Calculated properties

Within CAM-B3LYP, monoclinic Li2CaThTe4 (lithium calcium thorium telluride) in P2/m (remark: without LO-TO splitting) is found to have a highest optical phonon frequency at Γ of 225 cm-1. Within HSE06, tetragonal ZrSnO4 (zirconium tin oxide) in I4_1md (remark: without LO-TO splitting) is found to have a highest optical phonon frequency at Γ of 782 cm-1. Within PBEsol, monoclinic RbKSb2F8 in C2 (remark: without LO-TO splitting) is found to have a highest optical phonon frequency at Γ of 539 cm-1. orthorhombic TaPd2 intermetallic in Immm (+2.4% (001) biaxial strain) was studied in optPBE-vdW (remark: without LO-TO splitting), where its highest optical phonon frequency at Γ equals 198 cm-1. orthorhombic ScGe (scandium germanide) in Cmcm (shear strain of +1.5% between the [001] and [100] directions) was studied in PET-OMAD-S (machine-learned potential) (remark: without LO-TO splitting), where its highest optical phonon frequency at Γ equals 272 cm-1. tetragonal Sc5Co4Fe intermetallic in P4/mmm was studied in r2SCAN (remark: without LO-TO splitting), where its highest optical phonon frequency at Γ equals 303 cm-1. orthorhombic InGaAl2P4 (indium gallium aluminum phosphide) in Amm2 was studied in PET-OMAD-S (machine-learned potential) (remark: without LO-TO splitting), where its highest optical phonon frequency at Γ equals 427 cm-1. monoclinic CoC2N2S2 in C2/m (external pressure of 1 GPa) was studied in rVV10 (remark: doubtful; without LO-TO splitting), where its highest optical phonon frequency at Γ equals 2117 cm-1.